Simulation summary

Crystal & Space group & System & Theory & Remark & Computed band gap [eV] \\
\hline
Nb$_{4}$Fe$_{5}$Ge & P4/mmm & - & TPSS & - & 0.0 \\
SrAu$_{2}$F$_{12}$ & P$\bar{4}$m2 & - & N12-SX & - & 4.1 \\
Li$_{2}$CaGeSe$_{4}$ & I$\bar{4}$2m & - & HSE06 & - & 2.2 \\
LaSc3O6 & Imm2 & +1% biaxial strain in the (010) plane, other dimensions held & mBJ & - & 4.1 \\
NiCdF$_{6}$ & R$\bar{3}$ & - & mBJ & - & 3.6 \\
C$_{10}$H$_{12}$P$_{2}$O$_{4}$ & P$\bar{1}$ & - & DSH & - & 6.7 \\
Ag$_{2}$SbAsSe$_{4}$ & Imma & - & HSE06 & - & 0.0 \\
C7H3IN4 & P21 & at 4.5 GPa & GLLB-SC & - & 3.0 \\
HfCuIn & P$\bar{6}$2m & +1.5% biaxial strain in (0001), no Poisson relaxation & r2SCAN-L & - & 0.0 \\
PdCoSn$_{6}$ & R$\bar{3}$ & - & BLYP & - & 0.0 \\
C$_{18}$H$_{10}$Cl$_{2}$ & P$\bar{1}$ & under 6 GPa pressure & HSE06+D3(BJ) & doubtful: the cell isn't fully relaxed & 1.3 \\
CO2 & P42/mnm & at 4 GPa & HSE06 & - & 8.4 \\